Computed values

fifth transition state in the aqueous cleavage of the Ta-O bond of TaO(OH)2-OTaO(OH)2 (a cluster model of Ta2O5) by HF2⁻, 3 further explicit waters, etchant at 1 mol/L, a path on which the metal first binds the new group; at this point: Ta-O breaks | ωB97M-V/SMD//B3LYP-D4 | WBI of the Ta–O bond to the leaving group 0.03 | IAO net charge q(Ta) of the central atom 1.99 e | IAO charge on the leaving O -0.83 e
second reaction intermediate (IM2) in the aqueous-phase Ta–O scission of the Ta$_2$O$_5$ model cluster TaO(OH)$_2$-OTaO(OH)$_2$ by H$_3$PO$_4$, 4 further explicit waters, etchant at 1 mol/L, a path on which the metal first binds the new group; at this point: with the bond whole and a new group other than water on the metal | ωB97M-V/SMD//B3LYP-D4 | WBI of the Ta–O bond to the leaving group 0.72 | IAO net charge q(Ta) of the central atom 1.98 e | IAO charge on the leaving O -0.78 e
third intermediate in the aqueous cleavage of the Ta-O bond of TaO(OH)2-OTaO(OH)2 (a cluster model of Ta2O5) by acetic acid, 3 further explicit waters, etchant at 1 mol/L, a path on which the metal first binds the new group; at this point: with the bond whole and a new group other than water on the metal | ωB97M-V/SMD//B3LYP-D4 | WBI of the Ta–O bond to the leaving group 0.13 | IAO net charge q(Ta) of the central atom 1.91 e | IAO charge on the leaving O -0.71 e
third transition state of the Ta-O cleavage reaction in the aqueous etching of Ta$_2$O$_5$ by H$_3$PO$_4$ (modeled with the TaO(OH)$_2$-OTaO(OH)$_2$ cluster), 6 further explicit waters, etchant at 1 mol/L, a path on which the metal first binds the new group; at this point: H transfer | ωB97M-V/SMD//B3LYP-D4 | WBI of the Ta–O bond to the leaving group 0.34 | IAO net charge q(Ta) of the central atom 2.00 e | IAO charge on the leaving O -0.74 e